Computed values

t-phase HfO₂ (P42/nmc) with 6.25% Tb (cation-site basis) and 1.56% compensating O vacancies (O-site basis), no applied stress, one SQS realization with cell contents Hf₃₀Tb₂O₆₃
functional: LDA
remark: not checked against measurements; 4f levels left out
calculated band gap (counting any defect levels): 4.29 eV

Ca,W co-doped antipolar orthorhombic Pbca HfO₂ with 3.12% Ca and 3.12% W on the cation sites, no applied stress, one SQS realization with cell contents Hf₃₀CaWO₆₄
functional: PBEsol
remark: not checked against measurements
calculated band gap (counting any defect levels): 2.49 eV

La,H-codoped polar orthorhombic Hf₀.₅Zr₀.₅O₂ (Pca2₁) with La on 6.25% of cation sites and H on 3.12% of anion sites, cell relaxed to zero stress, single Hf₁₅Zr₁₅La₂O₆₂H₂ SQS, all units switched together through Pbcm, oxygen penetrating the cation planes
functional: HSE06 on r2SCAN+rVV10 geometries
calculated band gap (at the transition state): 5.58 eV

antiparallel bilayer of H-WTe2 on SnS2 in AbC AcA stacking, registry given bottom first, anions in caps, strained to a shared lattice constant a
functional: LDA
remark: not checked against measurements
calculated band gap: 0.26 eV

layered hexagonal AlN co-doped with 16.7 cat% Ca and 16.7 cat% Zr, held flat, wz (0001) in-plane lattice, ε∥ = +2%, 1 SQS, Al₃₂Ca₈Zr₈N₄₈
functional: HSE06 on r2SCAN+rVV10 geometries
remark: this method missed its lab check
calculated band gap (counting any defect levels): 1.62 eV

bilayer of H-WSeTe (Se-W-Te from the bottom) on H-WSeTe (Te-W-Se from the bottom) in AbA BaB stacking, stacking listed bottom to top, anions in uppercase
functional: HSE06 on r2SCAN+rVV10 geometries
remark: not checked against measurements
calculated band gap: 1.38 eV

polar Pca2₁ HfO₂ containing Y on 6.25% of cation sites together with compensating O-site vacancies on 1.56% of O sites, -3% biaxial strain relative to the polar phase's (111) plane, lowest-energy orientation for this phase, one Hf₃₀Y₂O₆₃ SQS cell
functional: LDA
remark: not checked against measurements
calculated band gap (counting any defect levels): 3.96 eV

(Mg, Zr)-codoped wurtzite AlN (12.5% and 12.5% of cation sites, respectively) with alternating doped and undoped basal planes, unstrained Al₃₆Mg₆Zr₆N₄₈ supercell
functional: HSE06 on r2SCAN+rVV10 geometries
remark: this method missed its lab check
calculated band gap (counting any defect levels): 3.49 eV

wurtzite ZnS with 25% Cd on the cation sublattice, fully relaxed, one Zn₃₆Cd₁₂S₄₈ SQS, lowest unconstrained polarization switching pathway found for 48 f.u.
functional: HSE06 on r2SCAN+rVV10 geometries
calculated band gap (at the transition state): 3.05 eV

layered perovskite Sr₄Ti₃O₁₀ (Ruddlesden-Popper type) with Sn occupying 2 of the Ti sites in every 2 formula units, lowest arrangement found, stress-free, space group Cmce
functional: HSE06 on r2SCAN+rVV10 geometries
remark: not checked against measurements; the Ruddlesden-Popper cell can't hold tilts that may lower it; functionals give different space groups
calculated band gap: 3.53 eV

t-phase Hf₀.₇₅Zr₀.₂₅O₂ (P42/nmc) with 6.25% Al (cation-site basis) and 1.56% compensating O vacancies (O-site basis), no applied stress, one SQS realization with cell contents Hf₂₃Zr₇Al₂O₆₃
functional: PBEsol
remark: not checked against measurements; the tetragonal cell is distorted, and is tetragonal only on average
calculated band gap (counting any defect levels): 4.09 eV

layered hexagonal (held flat) GaN with Mg on 6.25% of the cation sites and W on 2.08% of the cation sites, stress-free, one quasi-random Ga44Mg3WN48 cell
functional: HSE06 on r2SCAN+rVV10 geometries
remark: this method missed its lab check
calculated band gap (counting any defect levels): 2.40 eV